Computed values

Within HSE06 on r2SCAN geometries, a Zn atom (bonded to 5 O; 3.84 Å from the defect) at an O vacancy (charge +2; the missing O was bonded to 2 Ga and 1 Zn; nearest metals Zn at 2.6 Å, Ga at 2.9 Å, Ga at 3.0 Å, Zn at 3.1 Å and Zn at 3.2 Å) in amorphous 1:1:2 indium-gallium-zinc oxide (remark: such values missed their lab check; a learned potential made the glass; includes a lasting rearrangement of the glass) is found to have a ⁶⁷Zn C_Q of 29.9 MHz. An O atom (bonded to 4 Zn; 2.80 Å from the defect) at an O vacancy (charge +2; the missing O was bonded to 1 Ga and 2 Zn; nearest metals Zn at 1.8 Å, Zn at 1.8 Å, Ga at 2.9 Å, Zn at 3.1 Å and Zn at 3.5 Å) in a-Ga-Zn-O (cation ratio Ga:Zn = 1:5) was studied in r2SCAN (remark: such values missed their lab check; a learned potential made the glass), where its ¹⁷O quadrupolar coupling constant C_Q equals -2.43 MHz and its electric field gradient asymmetry parameter equals 0.70. The mean spectrum of 8 random O atoms in a-In-Ga-O (cation ratio In:Ga = 1:5) (pristine, quenched model 5, 1 eV broadening, energies calibrated against the measured ZnO peak) was studied in r2SCAN with half a core hole (remark: not checked against measurements; a learned potential made the glass), where its O K-edge absorption cross section at the 1st of 2 peaks equals 1.02 Mb and its O K-edge XAS peak cross-section (peak 2 of 2) equals 1.00 Mb. Within HSE06, an O vacancy with added H near the interface of SiO2 on the polar faces of 4H-SiC (3.1 Å into a-SiO2 from interface 1 (a-SiO2 on Si-face (0001) 4H-SiC)) (remark: one site in one model; this method missed its lab check) is found to have a 29Si isotropic hyperfine interaction at the main spin-bearing atom, charge state 0 of -1027.5 MHz. A C atom (bonded to 3 H and C; 1.9 Å above the adsorbate-free surface's top heavy atom) of intact adsorbed Si(OEt)4 on bare β-Si3N4 (0001) surface (adsorbate coverage of 0.67 per nm²) was studied in HSE06 ΔSCF on r2SCAN+rVV10 geometries (remark: not checked against measurements; the surface is metastable, as it has a lower form; partly dissociated, with a bond stretched by over 18%), where its C 1s core-level shift (CLS) relative to C bonded to 3 H and C in gas-phase Si(OEt)4 equals 0.59 eV. Within rev-vdW-DF2, the reaction CoH(PF3)4(g) + 7/6 (CH3)2NNH2(g) → Co(s) + 4 PF3(g) + HCN(g) + 4/3 CH4(g) + 4/3 NH3(g) (remark: this method missed its lab check, putting depositions too far uphill) is found to have a ΔE_el for the reaction of 1.35 eV, a free energy change of the reaction at 200 °C, 1 bar of each gas of -3.18 eV, a free energy change of the reaction at 300 °C, 1 bar of each gas of -4.04 eV and a free energy change of the reaction at 400 °C, 1 bar of each gas of -4.89 eV. Within BEEF-vdW on rev-vdW-DF2 geometries, an ordered monolayer of the phosphonic acid C18H39O3P (R-PO(OH)2 → RPO3H* + ½ H2, R = octadecyl) on bare Cu(110) (3.19 molecules per nm², 2 per cell) (remark: not checked against measurements) is found to have a bare-substrate work function of 4.65 eV. SiH3CH3 adsorbed on (111)-oriented, Ni/Si-terminated NiSi after prior adsorption of 5.2 CH3 per nm² (slab cell with a surface area of 1.16 nm²) was studied in RPBE//rev-vdW-DF2 (remark: the same calculation in rev-vdW-DF2 missed its lab check on clean surfaces), where its chemisorption or physisorption energy (negative if bound) equals 0.15 eV and its change in adsorption energy relative to the clean surface (positive = weaker binding) equals 0.00 eV. Within r2SCAN on r2SCAN+rVV10 geometries, a C atom (in a molecule with no bond to the surface; bonded to 2 H, C and P) of intact adsorbed BuPO3H2 on α-Al2O3 (0001) (hydroxylated, bridging OH: 15.3 nm⁻²) (adsorbate coverage of 0.73 per nm²) is found to have an initial-state Bader charge of C (no core hole) of -0.67 e, a Q_Bader of C (final state, incl. core-hole charge) of -1.38 e and a change in adsorbate Bader electron population from the ground state to the core-hole state (overestimates electron transfer) of 0.08. A pair made of the nitrogen vacancy and a boron-on-aluminum substitution (V_N–B_Al) in wurtzite AlN (charge 0, spin 1/2, about Cs symmetry, nucleus: Al with 4 N at 1.88 to 1.94 Å, 3.01 Å from the atom with the most spin) was studied in HSE06 (remark: the isotropic part lacks core polarization), where its ²⁷Al isotropic hyperfine coupling constant equals 15.7 MHz and its b(²⁷Al) = (A_∥ − A_iso)/2 equals 0.90 MHz. Within HSE06-D3(BJ) on r2SCAN+rVV10 geometries, one F atom on an unsupported h-BN monolayer with a 21.8° misorientation tilt boundary of five- and seven-membered rings bearing N–N bonds (relaxed defect asymmetric between its two sides, one designated the upper) (remark: r2SCAN+rVV10 missed the one such barrier measured; bonds of the sheet break open; the atom probably desorbs more easily than it passes; partly strain, at r2SCAN+rVV10's lattice constant) is found to have a ΔE‡ for passage from above, landing-site reference of 4.22 eV and a barrier for passage through the layer for an atom arriving from below, measured from where it lands of 4.47 eV. Si–O bond scission in SiF3-OSiH3, a molecular model of SiO2, via acidic hydrolysis with H3O⁺ in water (extra explicit waters: 6, etchant: 1 M, mechanism: associative) was studied in PBE0-D3(BJ)/SMD//B3LYP-D4 (remark: this method missed its lab check; in ωB97M-V/SMD it lies below a neighboring minimum, so is no barrier from that side; probably too high, as the hydronium must stay beside the bond), where its relative free energy of the second transition structure (H transfer) at 25 °C, with the sum of the isolated reactants set to zero equals 25.0 kJ mol⁻¹. Within r2SCAN+rVV10, a shorted capacitor of polar (Pca21) HfO2 (001) between N-ended TiN(111) electrodes (8 cation planes thick, rock-salt TiN strained to fit the film, abrupt single-domain model, polarization counted from cubic fluorite, at the interface that the polarization points toward) (remark: not checked against measurements; an electrode reconstructed; the film reconstructed here) is found to have an areal number density of film O to electrode Ti contacts of 1.3 per nm², a shortest contact distance between film O and electrode Ti atoms of 2.03 Å, an average O(film)–Ti(electrode) bond length of 2.03 Å, an areal number density of film Hf to electrode N contacts of 14.0 per nm², a shortest contact distance between film Hf and electrode N atoms of 2.25 Å and an average Hf(film)–N(electrode) bond length of 2.57 Å. the aqueous cleavage of the Si-O bond of Si(OH)3-OAl(OH)3⁻ (a cluster model of a silicate of Al) by acid hydrolysis with H3O⁺ (extra explicit waters: 3, etchant: 1 M, mechanism: associative) was studied in ωB97M-V/C-PCM//B3LYP-D4 (remark: this method missed its lab check; includes the metal's uptake of water; the metal may hold too few waters; forms with a further bridge, which can be much lower, were left out), where its ΔG_IM relative to the sum of the isolated reactants (adduct intermediate, T = 25 °C) equals 27.7 kJ mol⁻¹, its ΔG(TS2, Si–O cleavage + 2 H transfers) vs. separated reactants at 25 °C equals 50.0 kJ mol⁻¹ and its Gibbs energy ΔG of the post-reactive complex relative to the reactants at infinite separation (25 °C) equals -12.3 kJ mol⁻¹. Within HSE06, Hf0.5Zr0.5O2:Sr,W (6.25 and 6.25 cat%, respectively) in the monoclinic P21/c phase (fully relaxed Hf14Zr14Sr2W2O64 supercell, one special quasi-random structure) (remark: not checked against measurements) is found to have a direction-averaged optical permittivity of 4.43. A Ga atom (bonded to 4 O at 1.83 to 1.88 Å) in a-Ga2O3 (defect-free, melt-quenched sample 8) was studied in r2SCAN (remark: such values missed their lab check; a learned potential made the glass), where its nuclear quadrupole coupling constant C_Q of ⁷¹Ga equals -13.2 MHz and its electric field gradient asymmetry parameter equals 0.67. A freestanding 2.99 nm (0001) film of Ru in P63/mmc (14-atomic-layer slab, ordered H adsorption on the top side at a coverage of 7.9 × 10¹⁴ atoms/cm²) was studied in r2SCAN, where its adsorption height of H relative to the highest film atom equals 1.04 Å and its shortest H–Ru adsorbate–substrate distance equals 1.87 Å. an extra Pd atom in amorphous Ta50C25N25 (relaxed from the largest voids, mean over sites) was studied in r2SCAN (remark: this method missed its lab check; a learned potential made the glass; the glass settled further at some sites; single hops understate the barrier to diffusion), where its migration barrier of the lowest-energy single hop, relative to its starting site equals 1.78 eV and its E_sol(TS) of the lowest-barrier hop, ref. bulk Pd equals 2.23 eV. Within RPBE//r2SCAN+rVV10, the reaction Hf* + 4 F* + 3 Hhfac(g) → Hf vacancy + HfF(hfac)3(g) + 3 HF(g) at a top Hf atom (originally bonded to 6 F; already out on the surface, 6.3 Å from its lattice site) on fluorinated m-HfO2(-111), F areal density 18.3 × 10¹⁴ cm⁻² (rebuilt surface geometry, in-plane cell area 1.31 nm²) (remark: r2SCAN+rVV10 missed its lab check on which materials etch; the surface has many rebuilt forms, and lower ones may exist; the surface is metastable, as it has a lower form) is found to have an overall reaction energy per removed atom of 1.72 eV. A pair made of a substitutional platinum atom and a substitutional bismuth atom (Pt_Si–Bi_Si) in c-Si (charge 0, spin 1/2, about Cs symmetry, nucleus: Si with 3 Si at 2.34 Å and 1 Bi at 2.62 Å, 4.34 Å from the atom with the most spin, mean of 2 alike) was studied in HSE06 (remark: the ground state is unsure; the isotropic part lacks core polarization), where its eigenvalue of A(²⁹Si) closest to zero equals -3.71 MHz, its intermediate-magnitude principal value of the ²⁹Si hyperfine tensor equals -4.77 MHz and its ²⁹Si A-tensor eigenvalue of greatest magnitude equals -17.3 MHz. WO2* → WO* + O* on Si-terminated tetragonal WSi2(112) with 12.1 O/nm² preadsorbed (slab cell with a surface area of 1.24 nm²) was studied in optB88-vdW//rev-vdW-DF2 (remark: the same calculation in rev-vdW-DF2 missed its lab check on clean surfaces' barriers; the surface itself rearranges; the layer rearranges into a higher form than its reference, and a lower one may exist; may include a further rebuilding of the surface; any barrier to entering the layer is left out; no saddle, and the path may rise further), where its highest energy on the proposed pathway, relative to the vapor-phase reactant equals -2.77 eV. The etch step (*CH2)(*O)2SiF + HF(g) + NH3(g) → (*CH2)(*O)SiF2 + *OH + NH3(g) (HF breaking the Si-O back bond, with NH3 as the proton's relay; CH2 in place of one of the site's O neighbours) on α-cristobalite SiO2(101) surface with 4.9 single silanols/nm² (A_cell = 1.63 nm²) was studied in RPBE//r2SCAN+rVV10 (remark: r2SCAN+rVV10 missed its lab check on barriers; a higher saddle may lie on the way), where its backward activation energy E_a,b (adsorbed products as reference) equals 0.04 eV. The reaction ZrCp(NMe2)3 → Zr(C5H5)(NMe2)2* + NMe2* (dissociative adsorption) on monoclinic-phase HfO2(-111) with no adsorbates (in-plane supercell area 1.31 nm²) was studied in HSE06-D3(BJ)//r2SCAN+rVV10 (remark: r2SCAN+rVV10 missed its lab check on barriers), where its E_TS relative to separated reactants equals -2.25 eV and its backward reaction barrier equals 1.43 eV. the reaction H2O* + F* → HF* + OH* on Mo(321) precovered with 10.8 F per nm² (1.11 nm² cell) was studied in rev-vdW-DF2 (remark: this method missed its lab check on clean surfaces' barriers), where its activation barrier with respect to the separately adsorbed reactants equals 0.26 eV and its activation energy of the reverse reaction from the separately adsorbed products equals 0.37 eV. rutile-phase TiO2 containing 1 Ga in place of Ti and 1 Cl in place of O per 16 formula units (lowest-energy arrangement identified, zero stress, space group Cm (No. 8)) was studied in HSE06 on r2SCAN+rVV10 geometries (remark: not checked against measurements; the rutile cell can't hold a distortion that may lower it), where its calculated electronic band gap equals 3.52 eV. an excess Zr atom in non-crystalline W36Si14N50 (initial guess: largest voids, structure relaxed, mean across sites) was studied in RPBE on r2SCAN geometries (remark: not checked against measurements; a learned potential made the glass), where its solution energy relative to bulk Zr equals -1.87 eV. Within PBEsol with a finer k-mesh on r2SCAN+rVV10 geometries, a short-circuited TiN(111)/Hf0.5Zr0.5O2(001)/TiN(111) capacitor with a polar Pca2_1 film and Ti-terminated electrodes (8 cation planes thick, ordered alloy, rock-salt TiN strained to fit the film, abrupt single-domain model, polarization counted from cubic fluorite, with Ta in place of the metal of the electrode's first plane at its top interface, at the bottom electrode) (remark: the same calculation in r2SCAN+rVV10 missed its lab check; includes any change in the interface's bonding) is found to have a change in electron Schottky barrier height on polarization reversal (P away from minus toward the electrode) of 0.47 eV. outward diffusion of O at the Si/Ti-terminated TiSi(210) surface (axes b < c < a, the most weakly bound atom of an adsorbed layer of 5.1 O atoms/nm² (5 per cell), with the others left on the surface, from its most stable site up to 2.15 Å deep to that on the surface) was studied in RPBE + harmonic transition-state theory on rescaled rev-vdW-DF2 geometries and vibrations (remark: not checked against measurements; the saddle leads to a state with a displaced host atom), where its log₁₀ k (T = 200 °C, k in s⁻¹) equals 7.6, its log₁₀ k (T = 300 °C, k in s⁻¹) equals 8.5 and its log₁₀ k (T = 400 °C, k in s⁻¹) equals 9.2. Within r2SCAN, a pair made of a substitutional carbon atom and a substitutional aluminum atom (C_Ge–Al_Ge) in alpha-Ge (at the measured lattice, charge -1, C3v symmetry, local vibrational mode: the 2nd highest of 4, 2-fold degenerate) is found to have a mode frequency (harmonic) of 511 cm^-1, an ω_harm (64-site cell, 1 k-point) of 522 cm^-1 and a harmonic frequency with ¹³C substituted for ¹²C at the defect C atom of 492 cm^-1. Within r2SCAN ΔSCF on r2SCAN+rVV10 geometries, a C atom (in C6H6N; bonded to H and 2 C, and to Y of the surface; one of 2 alike) of the adsorbed product of the step OH* + aniline → NHPh* + H2O on hydroxylated bixbyite Y2O3(111), with 3.1 bridging OH per nm² (coverage 0.52 per nm²) (remark: not checked against measurements; the product may have lower forms) is found to have a core-level C 1s binding-energy shift (relative to C bonded to H and 2 C in gaseous aniline, C-C 1.39 to 1.40 Å) of -1.53 eV, an initial-state part of the C 1s shift (relative to C bonded to H and 2 C in gaseous aniline, C-C 1.39 to 1.40 Å) of -0.26 eV and a final-state (screening) part of the C 1s shift (relative to C bonded to H and 2 C in gaseous aniline, C-C 1.39 to 1.40 Å) of -1.27 eV. Within PBEsol, interstitial Ag in zinc-blende GaAs in F-43m (in the lowest form on its migration path) (remark: a rival form or path lies close; the same calculation in r2SCAN missed its lab check) is found to have a diagonal component of the isotropic elastic dipole tensor, P_11 = P_22 = P_33 (charge state +1, E_F at VBM, positive for lattice expansion) of 7.5 eV. Within RPBE//rev-vdW-DF2, loss of a C atom from CH3C(O)2CHC(C)O* to the Rh(100) surface, leaving CH3C(O)2CHCO* + C* (remark: not checked against measurements) is found to have a ΔE_rxn (species adsorbed separately) of -0.83 eV.